Simulation summary

Formula & Case & Functional & Remark & Size of the quadrupole coupling C_Q of ¹⁷O (mean over the 8 sites where it's bonded to 2 In and 1 Ga) [MHz] & Size of the quadrupole coupling C_Q of ¹⁷O (mean over the 5 sites where it's bonded to 2 In, 1 Ga and 1 Zn) [MHz] & Size of the quadrupole coupling C_Q of ¹⁷O (mean over the 3 sites where it's bonded to 1 In, 1 Ga and 1 Zn) [MHz] & Size of the quadrupole coupling C_Q of ¹⁷O (mean over the 5 sites where it's bonded to 1 In and 3 Zn) [MHz] \\
\hline
non-crystalline InGaZnO$_{4}$ & O atom (of those within 4 Å) whose 1s level changes most at an O vacancy holding one H (charge -1; with two electrons trapped on metals) & HSE06 on r²SCAN geometries & such values missed their lab check; a learned potential made the glass; some sites may ionize in a larger cell; some sites aren't minima in HSE06; some sites include a lasting rearrangement of the glass; most sites are probably less stable than at charge +1 & 4.59 & 3.08 & 4.91 & 3.19 \\